Q: What does r²SCAN+U give for Li4NiRuO6 (lithium nickel ruthenium oxide) [No. 5]?
A: The separation of the two highest valence bands in the VBM spin channel is 0.09 eV.

Q: What does DFT-r2SCAN give for Na3CoSn3S8 (sodium cobalt tin sulfide) [No. 166]?
A: The separation of the two highest valence bands in the VBM spin channel is 0.01 eV.

Q: What does DFT-r2SCAN give for NaCrP2S7 [C2]?
A: The separation of the two highest valence bands in the VBM spin channel is 0.06 eV.

Q: What does DFT-r2SCAN give for FrTlCuF6 (francium thallium copper fluoride) [No. 74]?
A: The separation of the two highest valence bands in the VBM spin channel is 0.12 eV.

Q: What does r²SCAN+U give for CsTi3Si2O(PO4)6 [C2/c]?
A: The separation of the two highest valence bands in the VBM spin channel is 0.00 eV and the absolute VBM↑–VBM↓ separation is 2.92 eV.

Q: What does DFT-r2SCAN give for Sr2CaRhO6 (strontium calcium rhodium oxide) [No. 14]?
A: The separation of the two highest valence bands in the VBM spin channel is 0.02 eV.

Task: estimate the r²SCAN+U+rVV10 result for TlSrCrCl6 (thallium strontium chromium chloride) [No. 163].
Answer: separation of the two highest valence bands in the VBM spin channel 0.22 eV

Task: estimate the DFT-r2SCAN result for Cs3Pb2CuF9 (cesium lead copper fluoride) [No. 12].
Answer: separation of the two highest valence bands in the VBM spin channel 0.53 eV

Task: estimate the DFT-r2SCAN result for K2ClF6 [C2/m].
Answer: separation of the two highest valence bands in the VBM spin channel 0.15 eV

Task: estimate the DFT-r2SCAN result for cerium thioborate [No. 33].
Answer: separation of the two highest valence bands in the VBM spin channel 0.00 eV and absolute VBM↑–VBM↓ separation 1.07 eV

Task: estimate the r²SCAN+rVV10 result for C2H5FeN2O2S [No. 14].
Answer: separation of the two highest valence bands in the VBM spin channel 0.00 eV

Q: What does r²SCAN+U give for SrNi2Fe(PO4)3 [No. 74]?
A: The separation of the two highest valence bands in the VBM spin channel is 0.00 eV.